* Ta2Cr2O11 (space group R-3m), sheet, 2 layers: r2SCAN+rVV10 calculated smallest valence-to-conduction band gap at the same k-point 2.227 eV
* CuBiSF2 (space group Cmcm), (100) surface, 5.8 Å film: DFT (PBEsol) calculated smallest valence-to-conduction band gap at the same k-point 2.046 eV
* Zn3S2Se(10-10) surface (space group #157), 17.3 Å thick film: hybrid DFT (HSE06) calculated smallest valence-to-conduction band gap at the same k-point 3.170 eV
* Hf3ZrTiSe10 (space group Cm), sheet, 1 layer: r2SCAN+D3(BJ) calculated smallest valence-to-conduction band gap at the same k-point 0.453 eV